DFT results

compound  space group  case  functional  result
monoclinic ordered Hf₀.₅Ti₀.₅O₂(100) slab  C2/m, No. 12  5.0 Å film  DFT-PBEsol  mean nearest-neighbour distance 1.941 Å; slab thickness d between the centres of the outermost atoms 3.446 Å; shortest interatomic contact 1.882 Å
B2 MgAg(110) slab  Pm-3m, No. 221  9.3 Å film  DFT-PBEsol  mean nearest-neighbour distance 2.818 Å; slab thickness d between the centres of the outermost atoms 7.170 Å; shortest interatomic contact 2.785 Å
rhombohedral ordered In₀.₈Ga₀.₂P₀.₆As₀.₄(11-20) slab  R3m, No. 160  6.2 Å film  DFT-PBEsol  mean nearest-neighbour distance 2.508 Å; slab thickness d between the centres of the outermost atoms 4.885 Å; shortest interatomic contact 2.354 Å
trigonal ordered AlSe₀.₅S₀.₅  P3m1, No. 156  ultrathin sheet, 2 layers  PBE+D3(BJ)  mean nearest-neighbour distance 2.383 Å; distance between the outermost atomic planes 12.75 Å; mean interlayer distance 7.839 Å
Nb2TaCN2  I4mm  (110) surface, 6.6 Å film  DFT-r2SCAN  mean nearest-neighbour distance 2.133 Å; slab thickness d between the centres of the outermost atoms 4.893 Å; shortest interatomic contact 2.048 Å
ScBi3S2Se2Te2  -  sheet  DFT (LDA)  mean nearest-neighbour distance 2.766 Å; distance between the outermost atomic planes 6.732 Å; cell length a 4.007 Å; lattice constant b 7.028 Å; mean nearest-neighbour (NN) distance of bismuth for a coordination number of 6 2.934 Å; mean nearest-neighbour (NN) distance of scandium for a coordination number of 6 2.673 Å
rhombohedral LiScS₂(11-20) slab  R-3m, No. 166  7.4 Å film  DFT-PBE  mean nearest-neighbour distance 2.457 Å; slab thickness d between the centres of the outermost atoms 5.764 Å; shortest interatomic contact 2.430 Å
MoGaSi  P3212  (0001) surface, 11.0 Å film  DFT-PBE  mean nearest-neighbour distance 2.573 Å; slab thickness d between the centres of the outermost atoms 9.104 Å; shortest interatomic contact 2.492 Å